DFT results

According to r²SCAN, Re3MoO12 [P4/mmm] has a near-Fermi-level density of states (DOS, window half-width ≈ 0.4 eV) of 0.208 states/eV per atom. According to PBE+D3(BJ), a (110) slab of CuAu-type MgIn (slab thickness = 14.0 Å) has a computed E_gap of 0.0 eV. According to SevenNet-l3i5 (machine-learned potential), K3NaTe2O6 [P-3, #147] has an enthalpy of formation of -1.5 eV atom⁻¹. At the SevenNet-l3i5 (machine-learned potential) level, a neutral As-on-In antisite in InGa5P5As [P3m1] (48-atom cell, from the pure elements) shows a defect formation enthalpy ΔH_f of 0.9 eV.